Simulation summary

[rev-vdW-DF2//r2SCAN+rVV10] hydroxylated α-cristobalite SiO2(101) with 4.9 single silanols per nm², reaction Zn-O-H* + Hf(NMe2)4 → Zn-O-Hf(NMe2)3* + HNMe2 (next cycle's ligand exchange; following O-H* + ZnMe2 → O-ZnMe* + CH4 and then O-ZnMe* + H2O → O-Zn(OH)* + CH4; the grafted Zn is bonded to one O and one OH of the surface), in-plane supercell area 1.63 nm² (remark: r2SCAN+rVV10 missed its lab check on barriers; a barrierless path may exist; a lower path may exist): activation barrier (from the adsorbed state) = 0.41 eV, transition-state energy (relative to the separated reactants) = -1.34 eV, reverse barrier (from the adsorbed products) = 1.18 eV, overall barrier (largest rise from any state to a later one, desorption included) = 1.16 eV
[HSE06 on r2SCAN geometries] melt-quenched amorphous InGaZnO4 (quench rate 270 K/ps), Zn atom (bonded to 4 O; 3.55 Å from the defect) at an O vacancy (charge +2; the missing O was bonded to 1 In and 2 Zn; nearest metals Zn at 2.6 Å, Zn at 2.7 Å, In at 3.1 Å, Zn at 3.5 Å and Ga at 3.6 Å) (remark: such values missed their lab check; a learned potential made the glass; includes a lasting rearrangement of the glass): quadrupole coupling C_Q of ⁶⁷Zn = 24.4 MHz